First-principles data

MgCdSSe (space group Pm), (010) surface, 18.7 Å film; DFT-HSE06; surface energy γ: 0.44 J m-2
orthorhombic RuMgAs (space group Pnma, orthorhombic); r²SCAN+D3(BJ)-ATM; density of states within about 0.4 eV of the Fermi energy: 0.418 states/eV per atom
In15RuSb16 (space group I-43m); DFT-r2SCAN; maximum spin magnetic moment on a single atom: 0.628 μB
AuCu3-type Tl₃Yb (111), t_film = 10.9 Å; DFT-HSE06 (remark: doubtful); density of states within about 0.2 eV of the Fermi energy: 0.434 states/eV per atom
monoclinic Rh₈LaMg₃ (space group Cm, monoclinic), neutral Mg-on-Rh antisite defect (site 2 of 4), relative to the pure elements, supercell of 36 atoms; SG4 (remark: doubtful: it includes the strain energy of another functional's geometry); defect formation energy: -0.28 eV
rhombohedral AlPtLa₂ (112̄0) (space group R3m, rhombohedral), t_film = 6.8 Å; optPBE-vdW; calculated bandgap energy: 0.00 eV
tetragonal GaZn₃Ba (space group I4mm, tetragonal), neutral Zn vacancy defect (4-fold site), periodic cell with 25 atoms; DFT-r2SCAN; mean radial shift ⟨Δr⟩ of the defect's first neighbours (negative if inward): 0.069 Å; maximum host-atom displacement Δr_max: 0.300 Å
hexagonal Al₃CoNb₂ (101̄0) (space group P6₃/mmc, hexagonal), t_film = 13.3 Å; DFT-PBEsol; electron work function: 4.02 eV
tetragonal Ag₃CuHf₄Ge₈ (space group I4̄2m, tetragonal); DFT-PBEsol; formation energy per atom: -0.39 eV per atom
cubic Cu₇Rh (space group Fm3̄m, cubic), neutral C in an interstitial position, Rh-rich case, periodic cell with 32 atoms; DFT (LDA) (remark: doubtful: it includes the strain energy of another functional's geometry); defect formation energy: 1.31 eV
rhombohedral AuNiPd₂ (101̄0) (space group R3̄m, rhombohedral), t_film = 4.8 Å; DFT-PBEsol; magnetic moment: 0.36 μ_B/atom
Cs2RbTiF6 (space group I4/m), Cl substituting for F (6-fold site), 1 in 18; DFT-r2SCAN; total magnetic moment per cell: 3 μB; maximum spin magnetic moment on a single atom: 0.801 μB